Cd5S3Se2 [C2], neutral selenium antisite on the sulfur site (Se_S) (site 2 of 2), cell size N_atoms = 30
functional: evGW@r²SCAN
calculated largest gap near E_F: 1.655 eV
calculated E_LUMO − E_HOMO: 1.655 eV

AlB2-type TiB2 [P6/mmm], Br substituting for B, 1 in 16
functional: optB88-vdW
remark: doubtful: it includes the strain energy of another functional's geometry
ΔE_sub: 9.66 eV

Nb6WCN6 [Cm]
functional: r²SCAN
density of states within about 0.4 eV of the Fermi energy: 0.138 states/eV per atom

yttrium niobium iridium silicide (Y2NbIr4Si3) [P-4m2], aluminum-on-silicon substitution (Al_Si) (5-fold site), sublattice concentration 1/12
functional: r²SCAN
lattice parameter a: 4.098 Å
lattice constant c: 10.36 Å
⟨d⟩ from the doped site to its 5 NNs: 2.477 Å
per-atom volume change ΔV/V_0: 0.551 %

magnesium titanium indium sulfide (Mg2TiIn3S8) [R-3m], aluminum-on-magnesium substitution (Al_Mg), sublattice concentration 1/4
functional: WC
remark: doubtful: it includes the strain energy of another functional's geometry
ΔE_sub: 1.06 eV

W2GeSi3 [P2_1/m], aluminum-on-germanium substitution (Al_Ge), sublattice concentration 1/4
functional: r²SCAN
density of states within about 0.4 eV of the Fermi energy: 0.202 states/eV per atom

(100) intermetallic SrAgCu surface [I-4m2], t_film = 6.4 Å
functional: r²SCAN
density of states within about 0.2 eV of the Fermi energy: 0.451 states/eV per atom

Sn5BiSb4 [Fmmm], In substituting for Sn (next to 1 Bi and 5 Sb), 1 in 15
functional: PET-MAD-S 1.6 (machine-learned potential)
remark: doubtful: it relaxed to a cell whose proportions differ from the given one's by over 8%
ΔE_sub: -0.76 eV